{"compound": "CF4* → CF3* + F* on W(110)", "method": "rev-vdW-DF2", "C-F bond length in the transition state (breaking bond) [Å]": 1.90, "rigid-slab imaginary frequency at the first-order saddle point, given as a positive number [cm^-1]": 398, "net Bader charge on the adsorbate in the activated complex [e]": -0.39, "ΔZPE‡ (forward) [eV]": -0.08}
{"compound": "the reaction CF2C(O)CHC(CF3)O* → CF3C(O)CHC(CF)O* + F* on Al/Cu-terminated θ-CuAl2(101)", "method": "rev-vdW-DF2", "remark": "the saddle has no imaginary mode on a rigid slab", "C-F bond length in the transition state (breaking bond) [Å]": 1.57, "net Bader charge on the adsorbate in the activated complex [e]": -3.00, "ΔZPE‡ (forward) [eV]": -0.08}